{"compound": "K2ThI2Br4", "space_group": "I4/mmm", "method": "r2SCAN+rVV10", "nearest neighbours (Th–Br) [Å]": 2.80, "nearest neighbours (Th–I) [Å]": 3.09, "nearest neighbours (K–I) [Å]": 3.85}
{"compound": "LuAsP4", "space_group": "P21/m", "method": "r²SCAN", "nearest neighbours (P–P) [Å]": 2.16, "nearest neighbours (As–P) [Å]": 2.32, "nearest neighbours (Lu–P) [Å]": 2.88}
{"compound": "La6Rh3Ag", "space_group": "P2_1/m", "method": "r²SCAN", "nearest neighbours (La–Rh) [Å]": 2.80, "nearest neighbours (La–Ag) [Å]": 3.26}
{"compound": "AgPb5Br12", "space_group": "C2/m", "method": "r2SCAN+rVV10", "nearest neighbours (Ag–Br) [Å]": 2.65, "nearest neighbours (Pb–Br) [Å]": 2.93}
{"compound": "NiP3O9", "space_group": "Pccn", "method": "r2SCAN+U", "nearest neighbours (P–O) [Å]": 1.48, "nearest neighbours (Ni–O) [Å]": 1.87}
{"compound": "TaMo5", "space_group": "Cmmm", "method": "r²SCAN", "nearest neighbours (Mo–Mo) [Å]": 2.72, "nearest neighbours (Ta–Mo) [Å]": 2.76}
{"compound": "MgSb2F8", "space_group": "C2/m", "method": "r2SCAN+rVV10", "nearest neighbours (Mg–F) [Å]": 1.90, "nearest neighbours (Sb–F) [Å]": 2.03}
{"compound": "HfNi2Cu", "space_group": "I4/mmm", "method": "r²SCAN", "nearest neighbours (Hf–Ni) [Å]": 2.63, "nearest neighbours (Ni–Cu) [Å]": 2.63}
{"compound": "Zr3Rh2CuAl3", "space_group": "P-62m", "method": "r²SCAN", "nearest neighbours (Cu–Al) [Å]": 2.49, "nearest neighbours (Rh–Al) [Å]": 2.73, "nearest neighbours (Zr–Rh) [Å]": 2.77}
{"compound": "La3FeIn", "space_group": "Pm-3m", "method": "r²SCAN", "nearest neighbours (La–Fe) [Å]": 2.63, "nearest neighbours (La–In) [Å]": 3.72}
{"compound": "Ti2Cu3Al", "space_group": "P6_3/mmc", "method": "r²SCAN", "nearest neighbours (Cu–Cu) [Å]": 2.41, "nearest neighbours (Cu–Al) [Å]": 2.46, "nearest neighbours (Ti–Cu) [Å]": 2.83}
{"compound": "CaCoCl4", "space_group": "Cmcm", "method": "r2SCAN+U+rVV10", "nearest neighbours (Co–Cl) [Å]": 2.26, "nearest neighbours (Ca–Cl) [Å]": 2.69}